1. Sn2NS (P4/mmm): PBE (remark: doubtful) mean Fermi velocity 4.832 10⁵ m/s
2. hexagonal Ag3Sb (P-6m2, #187): PBE (remark: doubtful) mean Fermi velocity 9.846 10⁵ m/s
3. NaCl-type CeS: LDA mean Fermi velocity 1.424 10⁵ m/s
4. cubic CeSn3 (Pm-3m, #221): WC (remark: doubtful) mean Fermi velocity 2.929 10⁵ m/s
5. rhombohedral InAlNSb (R3m, #160), strained +4.5% in shear between [0001] and [1-100]: PBE (remark: doubtful) mean Fermi velocity 3.919 10⁵ m/s
6. cubic Pt3In (Pm-3m, #221), in the Pt3Ag lattice: BLYP mean Fermi velocity 3.728 10⁵ m/s, shear modulus (Hill average) 55.98 GPa, Young's modulus (Hill average) 153.7 GPa, elastic constant C11 250.3 GPa, elastic constant C12 177.0 GPa, elastic constant C44 74.33 GPa
7. cubic CaPd (Pm-3m, #221), in the CaHg lattice: RPBE (remark: doubtful) mean Fermi velocity 6.642 10⁵ m/s
8. PdFeGaAl (P4mm): PBEsol mean Fermi velocity 5.270 10⁵ m/s
9. rhombohedral PdAu (R-3m, #166), +1% equibiaxial strain in (0001), other strain components zero: PBE mean Fermi velocity 4.964 10⁵ m/s
10. rhombohedral CoAl (R-3m, #166), biaxial ε_∥ = -0.5%, (0001) plane: PBE mean Fermi velocity 2.623 10⁵ m/s, spin polarisation near the Fermi level -43.44 %, largest spin moment on one atom 1.403 μB, energy relative to the unstrained cell 0.629 meV/atom, mean in-plane stress, positive in tension -1.456 GPa
11. cubic PbH2 (Fm-3m, #225): LDA mean Fermi velocity 7.149 10⁵ m/s
12. fcc Cd: r2SCAN (remark: doubtful) mean Fermi velocity 15.59 10⁵ m/s
13. tetragonal ordered Al0.5Ga0.5 (P4/mmm, #123), P = 4 GPa: PBE mean Fermi velocity 14.97 10⁵ m/s
14. tetragonal CoPtSi2 (P4mm, #99): r2SCAN mean Fermi velocity 3.894 10⁵ m/s
15. hexagonal ZrN (P-6m2, #187): r²SCAN+rVV10 (remark: doubtful) mean Fermi velocity 3.136 10⁵ m/s
16. NaSb (P4/mmm): SCAN mean Fermi velocity 11.97 10⁵ m/s